According to r2SCAN+rVV10, against HSE06's band edges, substitutional Cu on the Zn site in tetragonal ordered Cd₀.₅Zn₀.₅Te (I4̄2d) has an energy of the defect's acceptor level (E_VBM = 0) of 0.17 eV and a distance of the deepest charge transition level from the closer band edge of 0.17 eV.